DFT results

formula; case; method; remark; Zr 3d5/2 binding energy shift relative to the substrate peak [eV]
hydroxylated m-ZrO2(-111) slab with 4.5 bridge-bonded OH per nm² of surface; "surface Zr atom (bonded to 6 O, and to O of the adsorbate; 1.3 Å below the adsorbate-free surface's top heavy atom) beside intact adsorbed H2O, surface coverage 0.75 nm⁻²"; PBEsol ΔSCF on r2SCAN+rVV10 geometries; "its lab check passed, but had no case like this; a bond of the surface opens; less sure for a transition metal in a compound"; 0.31